Calculated properties

HSE06 predicts that Rh5Zn4Si in P4/mmm has a calculated bandgap of 0.0 eV.
PET-OMat-S (machine-learned potential) predicts that a neutral Mo vacancy (next to 3 Co, 10 Mo and 1 Ti) in TiMo6Co in C2/m (24-atom cell, from the pure elements) has an E$_f$ of 2.3 eV.
BLYP gives Zr$_8$N$_7$ in C2/m, No. 12 a density of states within about 0.4 eV of the Fermi energy of 0.332 states/eV per atom.
r2SCAN predicts that MnRh$_5$Se$_8$ in I$\bar{4}$m2, No. 119 (remark: doubtful) has a density of states within about 0.4 eV of the Fermi energy of 0.352 states/eV per atom, a spin polarization ratio near the Fermi energy of 16.18 % and a highest spin magnetic moment among all atomic sites of 4.096 μ_B.
PBEsol gives a magnesium substitutional on silver (site 1 of 2) in AgCrTiS$_4$ in P2/m, No. 10 (1 of 4 replaced) (remark: doubtful: the moment doesn't fit the electron count, so bands are partly filled on this k-mesh) a calculated electronic gap between occupied and empty levels of 0.000 eV.
vdW-DF-C09 gives Cs2Li2TiTe4 in P2 a calculated bandgap of 1.2 eV.
PET-OMAD-S+D3(BJ) (machine-learned potential) predicts that LiVSe$_2$ in R3m, No. 160 has a formation energy of -1.0 eV per atom.
LDA gives the neutral fluorine self-interstitial in H$_2$PbAlO$_2$F$_3$ in P$\bar{1}$, No. 2 (supercell size: 36 atoms, reference: pure elements) (remark: doubtful: it includes the strain energy of another functional's geometry) an E$_f$ of -0.4 eV.
HISS gives LiBaP in P$\bar{6}$m2, No. 187 a calculated widest DOS gap near the Fermi level E$_F$ of 1.594 eV and a calculated electronic gap between occupied and empty levels of 1.594 eV.
WC gives a neutral Ge interstitial in CoGeTe in Pbca (24-atom cell, from the pure elements) (remark: doubtful: it includes the strain energy of another functional's geometry) an E$_f$ of 3.1 eV.
r2SCAN predicts that neutral boron in an interstitial position in YbSi$_3$ in I4/mmm, No. 139 (supercell of 64 atoms, under ytterbium-rich conditions) (remark: doubtful) has an E$_f$ of 1.5 eV.
r2SCAN predicts that VCrFe in P4/nmm, No. 129 (remark: doubtful) has a density of states within about 0.2 eV of the Fermi energy of 0.487 states/eV per atom, a spin polarization ratio near the Fermi energy of -0.66 % and a highest spin magnetic moment among all atomic sites of 2.312 μ_B.